{"formula": "TaO2", "sg": "P21/c", "case": "(001) surface, 7.6 Å film", "xc": "HSE06", "density of states within about 0.2 eV of the Fermi level [states/eV per atom]": 0.260}